Task: estimate the r2SCAN meta-GGA result for TiVAl4B12 [P6mm].
Answer: mean atomic volume 8.3 Å3/atom

Task: estimate the r2SCAN meta-GGA result for the ScTi2B4C(10-15) surface [P63/mmc].
Answer: surface formation energy 2.96 J/m²

Task: estimate the HSE06+D3 result for CdAu2SiTe4 [I-42m].
Answer: theoretical bandgap 0.53 eV

Q: What does DFT (PBEsol) give for MgNiGe [P4/nmm]?
A: The ΔEf is -0.37 eV/atom.

Q: What does r2SCAN meta-GGA give for ScO2H [R-3m]?
A: The density is 3.24 g/cm^3 and the crystal binding energy relative to isolated atoms is 5.76 eV/atom.
As measured, ScO2H (orthorhombic, Cmcm) has a density of 3020 kg/m³.

Task: estimate the r2SCAN meta-GGA result for Li6Ca2SnS6 [R-3].
Answer: ΔEf -1.60 eV/atom

Q: What does r²SCAN's bands fitted to HSE06's (with spin-orbit coupling) give for InAlSb2 [I-42d] (temperature: 300, bands: hse06, doping: 19)?
A: The HSE06+SOC band gap of the bands used (negative for band overlap) is 1.15 eV.

Task: estimate the r2SCAN meta-GGA result for Zr7N6H2 [R-3m].
Answer: mean atomic volume 11.4 Å3/atom

Task: estimate the r²SCAN+rVV10 result for Ga4SnGeTe2 [I-42m].
Answer: ΔEf -0.18 eV/atom

Task: estimate the r²SCAN+rVV10 result for Rb12Th6Se19 [Cm].
Answer: ΔEf -1.74 eV/atom

Q: What does r²SCAN+rVV10 give for Sn4Te3Se [Pm]?
A: The net spin moment is 0.00 μB per atom.

Task: estimate the DFT (PBEsol) result for the AlZr4N3(10-10) surface [P63/mmc].
Answer: WF 3.21 eV

Task: estimate the HSE06 hybrid DFT result for Cs2Ge2O3Se2 [P-43m].
Answer: net spin moment 0.00 μB per atom

Q: What does r2SCAN meta-GGA give for Ca2AgAuTi4O12 [P42/nmc]?
A: The net spin moment is 0.00 μB per atom.

Task: estimate the r2SCAN meta-GGA result for WRe8C [P-6m2].
Answer: mean atomic volume 13.9 Å3/atom

Task: estimate the r2SCAN meta-GGA result for Al4BCP [Imma].
Answer: TD-DFT reflectivity R at λ = 58.4 nm 8.2 %, TD-DFT reflectivity R at λ = 30.4 nm 0.28 %, TD-DFT optical penetration depth δp at λ = 58.4 nm 43.2 nm and TD-DFT optical penetration depth δp at λ = 30.4 nm 122.6 nm